LDA (VWN) predicts that D019 Mn₃Ge (ε_[0001] = -2.25%, uniaxial) has a net magnetic moment of 1.54 μB per atom. Measurements on unstrained Mn3Ge (D0_22, I4/mmm) find a saturation moment per atom of 0.23 μB (298 K, composition Mn3.4Ge).
rMS-RPBEl predicts that PbCo₂Sc (space group Fm-3m) has a net magnetic moment of 0.35 μB per atom.